Calculated properties

surface reaction Al(CH$_3$)F$_2$_ads → AlF$_2$_ads + CH$_3$_ads over Pt(111); rev-vdW-DF2 (remark: this method puts whole depositions too far uphill; a bond is so stretched that an adsorbate may be little more than its pieces); surface reaction energy ΔE, each adsorbate in its own cell -0.34 eV
Si$_{0.5}$Ge$_{0.5}$(100) with OH and H coadsorbed at the Si and Ge sites, respectively, of every dimer, on alternate sides of the row, N atom (in C8H26N4Sn; bonded to H, 2 C and Sn; donating an H bond to O; N-C 1.46 Å, N-Sn 2.30 Å) of reacted Sn(NMe2)4 (turned into C8H26N4Sn (with H2 from the slab, on Ge)), adsorbed at a surface density of 0.82 × 10¹⁴ per cm²; r2SCAN+rVV10 (remark: one random arrangement of the alloy; other products may be lower); d(N–H) 1.06 Å; length of the hydrogen bond donated to oxygen, measured between H and the acceptor 1.60 Å; height above the topmost non-hydrogen atom of the adsorbate-free surface 1.9 Å
CO on the Al/Ru-terminated (110) surface of RuAl; r2SCAN+rVV10//rev-vdW-DF2 (remark: the same calculation in rev-vdW-DF2 missed its lab check; the slab's lower magnetic state isn't used); adsorption energy (negative values indicate binding) -2.42 eV; formation energy referenced to gas-phase CH$_4$, H$_2$O and H$_2$ 0.65 eV
2H-WS2 [P63/mmc], N on S's site, 2H polytype, at the measured lattice, charge -1, C3v symmetry, atom: the defect's N, with 3 W as neighbours; DFT-r2SCAN; ω$_E$ (stiffest axis, all other atoms clamped) 581 cm⁻¹; middle principal Einstein frequency of the atom with the rest of the lattice held fixed 578 cm⁻¹; single-atom vibrational frequency in the softest direction with all other atoms frozen 572 cm⁻¹
elemental iron [Im-3m, no. 229], sheared along [001] on (110), cell otherwise free to relax; DFT-PBEsol; E$_{strain}$ at shear strain γ = 21% 153.9 meV/atom
CH$_3$OH coadsorbed with EtCp on Ru(10-15) (EtCp preadsorbed at 1.8 nm⁻²), A = 1.69 nm²; RPBE//rev-vdW-DF2 (remark: the same calculation in rev-vdW-DF2 missed its lab check on clean surfaces; the clean surface's cell may differ in width); E$_{ads}$ − E$_{ads}$(clean surface), positive if weaker 0.45 eV
gallium monoarsenide, Cl at the As position, charge 0, C2v symmetry, atom: the defect's Cl, with 4 Ga as neighbours; PBEsol at r2SCAN's lattice; Einstein frequency along the stiffest axis (all other atoms fixed, 64-site supercell, single k-point) 202 cm⁻¹
silicon(IV) oxide, O primary knock-on atom (PKA), low-quartz structure, struck atom bound to 2 Si, 0 K box of 180 atoms, launched with 35.7 eV of kinetic energy ca. 3° off the [10-10] direction and 28° off a direct hit on a bonded atom, Si lying 1.4 Å ahead at a lateral offset of 0.8 Å, one simulation; r2SCAN molecular dynamics; PKA displacement magnitude Δr(t = 27.77 fs) 2.93 Å; PKA displacement magnitude Δr(t = 41.25 fs) 3.33 Å; PKA displacement magnitude Δr(t = 63.06 fs) 3.36 Å; PKA displacement magnitude Δr(t = 94.01 fs) 3.04 Å; PKA displacement magnitude Δr(t = 140.12 fs) 2.63 Å; PKA displacement magnitude Δr(t = 208.23 fs) 2.19 Å
reaction TiCpCl3* → TiCl3* + (Cp)* on Si/Ti-terminated C54-TiSi2(131) (axes a < b < c); RPBE//rev-vdW-DF2 (remark: this method puts whole depositions too far uphill); surface reaction energy ΔE, each adsorbate in its own cell -1.74 eV
borosilicate glass (Si$_{30}$B$_8$O$_{72}$ model, Si:B = 15:4), one H2O molecule, at one cell's bottleneck, in a ring of 6 Si, 2 B and 8 O atoms, centred 2.18 Å from the nearest atom of the undisturbed glass, closest contact H to O 1.62 Å; rev-vdW-DF2 on r2SCAN+rVV10 geometries (remark: not checked against measurements; the glass is a bond-switching model); energy barrier for permeation from the gas phase to the highest saddle point on the most favourable path through the glass 0.44 eV; percolation barrier for diffusion through the glass, measured from the deepest site 0.96 eV
pristine Ir(111), gain peak (mostly the antisymmetric deformation of CH3 bonded to C) in the infrared difference spectrum (after less before, reacting groups only, field normal to the surface, 20 cm-1 line width) of the step ZnEt2 → ZnEt* + Et*, simulation cell of 1.0 nm²; r2SCAN+rVV10 (remark: such values missed their lab check in r2SCAN+rVV10; noisy force constants; the product may have lower forms); band position (harmonic approximation) 1438 cm⁻¹
gaseous Pt(CO)2(py)⁻, doublet, in loosely held pieces, anion of: dicarbonyl(pyridine)platinum; ωB97X-D3(BJ); vibrational zero-point energy 2.849 eV
the reaction AlH(CH3)2* → AlH(CH3)* + CH3* on Al/Co-terminated CoAl(110) precovered with 3.3 CH2CHCH2 per nm², 0.91 nm² cell; harmonic transition-state theory on rev-vdW-DF2 (remark: this method missed its lab check on clean surfaces' barriers; the saddle has no imaginary mode on a rigid slab; the barrier may be too low, as DFT didn't follow the whole path); log10(k$_f$/s⁻¹) at 200 °C 0.7; log10(k$_f$/s⁻¹) at 300 °C 2.7; log10(k$_f$/s⁻¹) at 400 °C 4.2; log10 of the reverse reaction rate per site in s⁻¹ at unit coverages and 300 °C -4.2; decadic logarithm of the reactive sticking coefficient at 300 °C in the absence of blocking by the layer 0.0
(-111) facet of monoclinic ZrO$_2$ hydroxylated to 4.5 bridging OH sites per nm², band of the torsion of OH bonded to Zr (mixed with the bend of OH bonded to Hf and Zr; one mode per cell) at the reacting site after the step O-HfCl3* + H2O → O-HfCl2(OH)* + HCl (earlier: HfCl4 binds at O-H and loses Cl as HCl), simulation cell of 1.3 nm²; rev-vdW-DF2 (remark: such values missed their lab check in r2SCAN+rVV10; the product may have lower forms); band position (harmonic approximation) 561 cm⁻¹
Al3Zr [I4/mmm], free-standing 0.62 nm diameter [100] nanowire, D023 structure, 7 atoms per repeat, as Al5Zr2; DFT-r2SCAN; fractional coordination loss 1 − ⟨Z⟩/Z$_{bulk}$ of the ideal cut (neighbors within 3.4 Å) 48 %; fraction of undercoordinated atoms in the ideal bulk-cut structure 100 %
titanium(III) nitride [Fm-3m, no. 225], Sb solute, element-rich limits at μ$_i$ = μ$_i$(pure element) or where a vacancy formation energy reaches zero, other compounds neglected; RPBE on r2SCAN geometries (remark: the same calculation in r2SCAN missed its lab check); equilibrium E$_a$ for Ti-vacancy-assisted diffusion from the ground-state site, Ti-rich 4.81 eV; equilibrium E$_a$ for N-vacancy-assisted diffusion from the ground-state site, Ti-rich 3.61 eV; equilibrium E$_a$ for Ti-vacancy-assisted diffusion from the ground-state site, N-rich 3.04 eV; equilibrium E$_a$ for N-vacancy-assisted diffusion from the ground-state site, N-rich 8.90 eV
aluminium nitride, vacancy on the N sublattice complexed with Sc at the Al position, charge 0, spin 1/2, about Cs symmetry, nucleus: N with 4 Al at 1.88 to 1.90 Å, 4.23 Å from the atom with the most spin, mean of 2 alike; DD-PBE0 on HSE06 geometries; isotropic part of the nitrogen-14 hyperfine tensor 3.33 MHz; axial part b of the ¹⁴N hyperfine interaction (A∥ = a$_{iso}$ + 2b) 0.51 MHz; ¹⁴N NQCC 0.26 MHz; Voronoi spin population of the atom 0.010 electrons
sphalerite-type ZnO with Na and In occupying 8.33% and 8.33% of the cation sublattice, respectively, fully relaxed, single Zn$_{40}$Na$_4$In$_4$O$_{48}$ SQS; HSE06 on r2SCAN+rVV10 geometries (remark: not checked against measurements); energy above the wurtzite phase 18.3 meV per formula unit
cluster of 2 Bi atoms on freestanding single-layer MoS$_2$ with one S vacancy per 16 top-layer S sites, lowest-energy structure found, unreacted with the surface; r2SCAN+rVV10 (remark: this method missed its lab check; each separated part has a vacancy of its own; the flat form isn't level); island binding energy per atom with respect to well-separated adatoms (> 0 if bound) -0.99 eV; dissociation energy for loss of one atom as an isolated adatom -1.98 eV
amorphous In-Zn oxide (In:Zn = 1:2), O atom (neighbours Zn at 1.96 Å (which has 4 O), Zn at 1.99 Å (4 O), In at 2.17 Å (6 O), Zn at 2.21 Å (5 O)), defect-free, quenched sample 1, 1 eV broadening, energy scale calibrated to ZnO's measured peak; r2SCAN with half a core hole (remark: such values missed their lab check; a learned potential made the glass); rising-edge energy at 0.25 Mb in the O K-edge absorption spectrum 531.30 eV; O K-edge XAS centroid (528–548 eV) 538.53 eV; O K-edge NEXAFS peak position (1st of 3) 535.4 eV; O K-edge absorption peak energy (2nd of 3 peaks) 537.4 eV; position of the 3rd of 3 oxygen K-edge X-ray absorption peaks 541.6 eV
thermal ALD of Cu on Cu(111) from Cu(acac)2, then N2O, doses: 10 Pa for 2 s then 100 Pa for 10 s, with 5 s purges, acac: acetylacetonate; a mean-field microkinetic model on rev-vdW-DF2 (worse than guessing on published processes) (remark: this model missed its lab check; the precursor already loosens a ligand as it lands; the model has no sink for the precursor's carbon, so any that stays limits growth; saturation is unsure, as dense layers rebuild the surface; self-limited growth, with solid C favoured); net areal density of Cu atoms added per cycle at 100 °C 1.1 atoms/nm²; net areal density of Cu atoms added per cycle at 200 °C 1.0 atoms/nm²
isolated Rh adatom on Pd(100); DFT-PBEsol; ΔE$_{ex}$ (exchange with a surface atom) -0.452 eV
4H-SiC(0001), with one OH on each top Si atom, band of the Si-O stretch of OH bonded to Si (the higher in wavenumber of 2 such; one mode per cell), 1.0 nm² cell; DFT-PBEsol (remark: an idealized termination); band position (harmonic approximation) 919 cm⁻¹
α-quartz GeO2 [P3121], Hf on Ge's site next to a vacancy of O, in its lowest form at each charge; DFT-HSE06 (remark: the pair may not be bound; not checked against measurements); relaxation volume in charge state 0 8.9 Å^3; dE_f/dε for biaxial strain in the (001) plane, tension positive, q = 0 -30 meV/%; dE_f/dε for uniaxial stress ∥ [100] (ε > 0 in tension, q = 0, min. over orientations) -32 meV/%; strain sensitivity of the defect formation energy under [100] uniaxial tensile stress, signed maximum over orientations (q = 0) 17 meV/%